{"formula": "Cu3ZnTe4", "sg": "P-43m, no. 215", "xc": "r2SCAN+rVV10", "volume [Å³/atom]": 23.4}
{"formula": "CsOsF6", "sg": "R-3m, no. 166", "case": "-0.5% uniaxial deformation along [1-100]", "xc": "DD-RSH-CAM", "calculated band gap [eV]": 8.15}
{"formula": "TiMo8", "sg": "I4/mmm, no. 139", "xc": "EAM (force field)", "remark": "without LO-TO splitting", "top optical phonon [cm-1]": 280}
{"formula": "ordered Hf0.75Zr0.25O2", "sg": "P-4m2, no. 115", "case": "(001) in-plane biaxial strain of -1%", "xc": "r2SCAN", "mean electron mass [m_e]": 1.12}
{"formula": "Sc2Ni9Ga", "sg": "P4/mmm, no. 123", "case": "(001) in-plane biaxial strain of -2.4%", "xc": "PBEsol", "net moment [μB/atom]": 0.11}
{"formula": "Co3NiAl2", "sg": "Cm, no. 8", "case": "(100) in-plane biaxial strain of +1.6%", "xc": "OFR2", "net moment [μB/atom]": 0.60}
{"formula": "ordered LaGe0.25Si0.75", "sg": "Pmm2, no. 25", "case": "(001) in-plane biaxial strain of -0.75%", "xc": "r2SCAN+SOC", "calculated band gap [eV]": 0.00}
{"formula": "CdMnS2", "sg": "Cm, no. 8", "xc": "HSE06", "largest spin moment on one atom [μB]": 4.459}
{"formula": "LiCa2RuO6", "sg": "I4/m", "xc": "r2SCAN+D3(BJ)-ATM", "net moment [μB/atom]": 0.10}
{"formula": "Nb2NiPt", "sg": "P2/m", "xc": "r2SCAN", "volume [Å³/atom]": 15.2}
{"formula": "Ti3N2O", "sg": "C2/m, no. 12", "xc": "LDA", "remark": "doubtful: it includes the strain energy of another functional's geometry", "energy of formation [eV/atom]": -2.69}
{"formula": "TiS", "sg": "P-6m2", "case": "at 16 GPa", "xc": "GFN1-xTB (tight binding)", "density of states within about 0.2 eV of the Fermi level [states/eV per atom]": 1.269, "mean Fermi velocity [10⁵ m/s]": 0.768}
{"formula": "Ba2Zn2PSbO", "sg": "Cm, no. 8", "xc": "PBEsol", "calculated band gap [eV]": 0.33}
{"formula": "Co5CuAl6", "sg": "Cmmm, no. 65", "xc": "HSE06", "density of states within about 0.4 eV of the Fermi level [states/eV per atom]": 0.262, "spin polarisation near the Fermi level [%]": -9.61, "largest spin moment on one atom [μB]": 1.273}
{"formula": "La2Mg5Si3", "sg": "P4mm, no. 99", "xc": "PET-MAD-S 1.6 (machine-learned potential)", "elastic constant C44 [GPa]": 39.73, "Poisson's ratio (Hill average)": 0.235, "longitudinal speed of sound in a polycrystal [km/s]": 5.596, "transverse speed of sound in a polycrystal [km/s]": 3.294, "elastic Debye temperature [K]": 384.0}
{"formula": "Sc2InB2N5", "sg": "R3m, no. 160", "case": "pressurized to 1.5 GPa", "xc": "PBEsol", "density of states within about 0.2 eV of the Fermi level [states/eV per atom]": 0.416}